Hf3N4 in P63/m, (11-20) surface by r²SCAN => surface energy 1.44 J/m2
tetragonal TiV2Ru2(105) surface in I4/mmm by r²SCAN => surface energy 2.74 J/m2
monoclinic Cu2ZnSnTe3Se(100) surface in Cm by r2SCAN+rVV10 => surface energy 0.50 J/m2
tetragonal Na5Bi4S9(001) surface in I4/mmm by r2SCAN+rVV10 => surface energy 0.36 J/m2